SiGe (F-43m) with Tl on 6.25% of the Si sites (1.5×10²¹ cm⁻³), ordered alloy, periodic array of neutral dopants, at the undoped r2SCAN lattice, no spin-orbit coupling
functional: r2SCAN
remark: not checked against measurements
Bloch character of the unfolded band at the Fermi energy: 62 %
Tl-projected weight of the band at E$_{F}$: 10 %
projection of the pristine host band onto the atom the dopant replaces, at the Fermi surface: 2.5 %

Si$_{3}$Ge (P-4m2) containing 1.5×10²¹ In atoms/cm³ in place of 12.5% of the Ge atoms, non-SOC calculation, ordered alloy host at its undoped r2SCAN lattice constants, periodic neutral impurity array
functional: HSE06 on r2SCAN geometries
remark: not checked against measurements
Bloch character of the unfolded band at the Fermi energy: 67 %
In-projected weight of the band at E$_{F}$: 12 %
projection of the pristine host band onto the atom the dopant replaces, at the Fermi surface: 4.2 %